{"formula": "amorphous In-Ga-Zn oxide (In:Ga:Zn = 5:1:6)", "case": "In atom (bonded to 5 O; 2.72 Å from the defect) at an O vacancy (charge +2; the missing O was bonded to 2 In and 2 Zn; nearest metals Zn at 2.0 Å, Zn at 2.4 Å, In at 2.4 Å, In at 2.7 Å and Zn at 3.0 Å)", "xc": "LAK on r²SCAN geometries", "remark": "such values missed their lab check, which had only other elements; a learned potential made the glass", "C_Q(¹¹⁵In) [MHz]": 326}
{"formula": "intermediate of the gas-phase ligand exchange Pt(MeCp)(CH3)3 + AlH3 → PtH(CH3)3 + AlH2(MeCp)", "case": "S = 0, new bonds formed and old bonds not yet broken", "xc": "r²SCAN-D4//ωB97X-D3(BJ)", "remark": "not checked against measurements", "H(298 K) − ΣH(free reactants, 298 K) [kJ mol⁻¹]": -146.1}